DFT results

Task: estimate the rMS-RPBEl result for a (100) surface slab of CaIrSn (film thickness ~11 Å, plane indexed on the ordered lattice, Sr replacing the outermost Ca atoms).
Answer: E_vac − EF 2.81 eV

Task: estimate the DFT-PBEsol result for the (010) surface of Fe2PtNi4 [Cm] (6.4 Å film).
Answer: E_vac − EF 4.58 eV

Q: What does DFT-PBEsol give for tetragonal YMnNiGe2(100) surface [I-4m2] (thickness t = 4.0 Å)?
A: The E_vac − EF is 3.99 eV.

Q: What does DFT (r2SCAN) give for the (100) surface of CaMg2Cu2 [I4/mmm] (6.2 Å film)?
A: The E_vac − EF is 3.50 eV.

Q: What does PBEsol+D3(BJ) give for monoclinic In3Ga2Sn2(100) surface [C2/m] (thickness t = 15.3 Å)?
A: The E_vac − EF is 4.00 eV.

Task: estimate the DFT (LDA) result for the (110) surface of NbWGe4 [C2/m] (6.2 Å film).
Answer: E_vac − EF 4.85 eV

Q: What does HSE03 give for monoclinic In3Se4(110) surface [C2/m] (thickness t = 11.4 Å)?
A: The E_vac − EF is 4.53 eV.

Task: estimate the r²SCAN+rVV10 result for tetragonal FeAlGe(001) surface [P4/nmm] (thickness t = 10.9 Å).
Answer: E_vac − EF 4.12 eV

Task: estimate the hybrid DFT (HSE06) result for tetragonal Ru4FeIr4(101) surface [I4/mmm] (thickness t = 10.2 Å) (remark: doubtful).
Answer: E_vac − EF 4.88 eV

Task: estimate the DFT-PBEsol result for monoclinic CrPd3Au(001) surface [C2/c] (thickness t = 9.0 Å) (remark: not the ground state).
Answer: E_vac − EF 5.04 eV

Q: What does hybrid DFT (HSE06) give for a N_S center (site 8 of 9) in a sheet of W2Mo3S9Se (11.1% N-doped) (remark: doubtful)?
A: The E_vac − EF is 5.95 eV.

Task: estimate the hybrid DFT (HSE06) result for orthorhombic Mn2Co3Al(010) surface [Cmmm] (thickness t = 11.9 Å).
Answer: E_vac − EF 4.13 eV